Computed values

α-Al2O3 (0001) (hydroxylated, bridging OH: 15.3 nm⁻²), C atom (in a molecule with no bond to the surface; bonded to H, 2 C and Ru; C-C 1.41 to 1.42 Å, C-Ru 2.21 Å; one of 6 alike) of intact adsorbed (benzene)(1,3-cyclohexadiene)ruthenium, θ = 0.73 nm⁻²
functional: HSE06 ΔSCF on r2SCAN+rVV10 geometries
remark: its lab check passed, but had no case like this
C 1s core-level binding energy (CLBE, from the surface's pre-adsorption vacuum level, aligned to one measured peak): 289.53 eV

a free-standing (011) film of 8 cation layers cut from monoclinic (P21/c) Hf0.5Zr0.5O2, Hf and Zr in alternate planes, with 3 × (O added as a peroxide) on each face per 38 Å² cell
functional: r2SCAN+rVV10
remark: not checked against measurements
interlayer relaxation between cation layers 1 and 2 relative to the bulk (numbered from the surface with the higher vacuum level): -5.8 %
interlayer relaxation between cation layers 2 and 3 relative to the bulk (numbered from the surface with the higher vacuum level): 0.3 %
interlayer relaxation between cation layers 3 and 4 relative to the bulk (numbered from the surface with the higher vacuum level): 0.5 %
interlayer relaxation between cation layers 4 and 5 relative to the bulk (numbered from the surface with the higher vacuum level): -0.3 %
interlayer relaxation between cation layers 5 and 6 relative to the bulk (numbered from the surface with the higher vacuum level): 2.2 %
interlayer relaxation between cation layers 6 and 7 relative to the bulk (numbered from the surface with the higher vacuum level): -0.3 %

reaction chd* → cyclo[CH2CHCHCHCHCH]* + H* on Ir(111) precovered with 1.9 (Cp) per nm², 1.61 nm² cell, chd: 1,3-cyclohexadiene
functional: harmonic transition-state theory on rev-vdW-DF2
remark: this method missed its lab check on clean surfaces' barriers; the layer has a lower arrangement that the search missed; may be too fast, as any rise to the separated fragments isn't counted
log10 k_f(200 °C) in s⁻¹: 7.5
log10 k_f(300 °C) in s⁻¹: 8.5
log10 k_f(400 °C) in s⁻¹: 9.2

bare TiN(100), Hf atom (bonded to 10 C and 2 Cl) of intact adsorbed HfCp2Cl2, coverage 0.86 per nm²
functional: PBEsol ΔSCF on r2SCAN+rVV10 geometries
remark: not checked against measurements; a charge-transfer final state, so the main line may lie higher; less sure for a transition metal in a compound
core-level Hf 4f7/2 binding-energy shift (relative to Hf bonded to 2 Cl and 10 C in gaseous HfCp2Cl2, after adding the adsorbate-free surface's work function): -3.42 eV

reaction O2* → 2 O* on Ru(10-15) precovered with 2.2 tmm per nm², 1.35 nm² cell, tmm: trimethylenemethane
functional: harmonic transition-state theory on optB88-vdW//rev-vdW-DF2
remark: the same calculation in rev-vdW-DF2 missed its lab check on clean surfaces' barriers; counts from the reactant's rearranged layer; the search may have missed a lower arrangement of the layer; any barrier to entering the layer is left out; no saddle was found on the path
log10(reaction probability per collision from the gas) at 300 °C, site blocking by the layer ignored: 0.0

amorphous SiO2 with 4.1 OH per nm², C atom (in C2H7O2Si; bonded to 3 H and O) of the adsorbed product of the step O-SiMe(OMe)2* + H2O → O-SiMe(OH)(OMe)* + MeOH (earlier: SiMe(OMe)3 binds at O-H and loses OMe as MeOH), coverage 0.69 per nm²
functional: HSE06 ΔSCF on r2SCAN+rVV10 geometries
remark: not checked against measurements; one small patch, and a learned potential made the glass; the surface is metastable, as it has a lower form; the product may have lower forms
core-level C 1s binding-energy shift (relative to C bonded to 3 H and O in gaseous SiMe(OMe)3): 0.05 eV

interstitially incorporated Al in amorphous GeSe, charge state +3, E_F at midgap, averaged over the lowest-energy site of each cell
functional: r2SCAN+rVV10 on r2SCAN geometries
remark: not checked against measurements; a learned potential made the glass
solution energy relative to bulk Al: -0.18 eV
solution energy relative to a free aluminum atom: -3.91 eV

InGaZnO4 in #10, Si_Ga-V_In associate, with an ordered cation distribution, In sublattice site surrounded by 6 O at 2.19 Å on average, net spin moment 1 μB when the charge is -1 and 0 μB when it is -2
functional: DD-r2SCAN
remark: such values missed their lab check
emission bandwidth at 0 K for electron capture by a center of charge -1: 0.52 eV
emission FWHM at 0 K for hole capture in charge state -2: 0.47 eV

Ru substituting for Si at the coincidence interface of tetragonal WSi2(110) with Si-terminated 3C-SiC(111), one solute atom per 0.71 nm², matched at 4:9 surface cells, rotated by 0.2°, SiC strained by -1.7% and -2.5%
functional: RPBE
remark: not checked against measurements; an idealized interface, with no sites tried inside the SiC
solute segregation energy to the energetically preferred site from a substitutional site in bulk WSi2 (negative if bound): -2.77 eV

C on a Si site at the Si-terminated CoSi2(111)/N-terminated wurtzite AlN(000-1) coincidence interface, substitutional at the most loosely packed Si site, 1.10 nm² per solute, 9:13 supercell matching, rotation 13.9°, in-plane strain in AlN of 0.7% and 0.7%
functional: r2SCAN
remark: not checked against measurements; an idealized interface, with no sites tried inside the AlN; may depend strongly on the coverage
segregation energy relative to a substitutional site in bulk CoSi2 (negative = favorable segregation): 0.17 eV

zinc-blende GaAs in F-43m, N on As's site next to O on As's site, charge 0, spin 1/2, about Cs symmetry, nucleus: N with 4 Ga at 2.03 to 2.07 Å, part of the defect, 2.07 Å from the atom with the most spin
functional: PBEsol on HSE06 geometries
remark: this charge is never the stable one
¹⁴N isotropic hyperfine coupling constant: 30.4 MHz
¹⁴N anisotropic hyperfine constant b (A∥ = a + 2b): 3.14 MHz
C_Q(¹⁴N): -0.27 MHz
Voronoi spin population of the atom: 0.077 electrons

monoclinic ZrO2 in P21/c, Ir on Zr's site, charge +3, spin 2, about C1 symmetry, nucleus: O with 1 Ir at 1.88 Å and 2 Zr at 2.26 to 2.48 Å, 1.88 Å from the atom with the most spin
functional: r2SCAN on HSE06 geometries
remark: in a test radical the isotropic part was over 25% off the all-electron value
isotropic hyperfine interaction with the oxygen-17 nucleus: -12.8 MHz
anisotropic ¹⁷O hyperfine coupling constant b (A∥ = a + 2b): 8.02 MHz

Ge(100)-(2×1):H with one H bonded to each Ge of every dimer, gain peak (mostly the C-H stretch of CH2 bonded to C and N; the lower in wavenumber of 2 such) in the infrared difference spectrum (after less before, reacting groups only, field normal to the surface, 20 cm-1 line width) of the step Ge-H* + Hf(NEtMe)4 → Ge-NEtMe* + HfH(NEtMe)3, 1.3 nm² supercell
functional: r2SCAN+rVV10
remark: not checked against measurements; the product may have lower forms
IR intensity gained per cell (single-line equivalent at equal height): 1.2 km/mol

Cu at the Σ3 (111)[1-10] symmetric tilt grain boundary in bcc W, one solute atom per 0.70 nm²
functional: RPBE
remark: the same calculation in r2SCAN missed its lab check
minimum segregation energy over all sites, relative to a substitutional site in bulk W (negative if bound): -1.15 eV

nitrogen on the oxygen site with added hydrogen near the interface of a-HfO2 on a-In3GaZn2O8, distance from interface 1 into the amorphous In3GaZn2O8: 2.6 Å
functional: HISS
remark: one site in one model; a metastable level in HSE06; the glass itself may hold the carrier; the passivant doesn't stay bonded at the defect; a nearby site is lower; a lower state of another sort isn't counted; includes a wider rearrangement of the stack; the same calculation in HSE06 missed its lab check
(+5/+4) charge transition level above the a-In3GaZn2O8 VBM: 2.39 eV

hydroxylated bixbyite In2O3(111) surface with 3.4 bridging OH groups per nm², Sn atom (in C4H13N2OSn; bonded to O and 2 N, and to 2 O of the surface) of the adsorbed product of the step O-Sn(NMe2)3* + H2O → O-Sn(NMe2)2(OH)* + HNMe2 (earlier: Sn(NMe2)4 binds at O-H and loses NMe2 as HNMe2), θ = 0.56 nm⁻²
functional: r2SCAN on r2SCAN+rVV10 geometries
remark: the product may have lower forms
ground-state q_Bader(Sn): 2.28 e
Bader charge on Sn in the core-hole state, including the charge of the hole: 2.52 e
ΔN_Bader of the adsorbate (core-hole state minus ground state, overestimates charge transfer): 0.35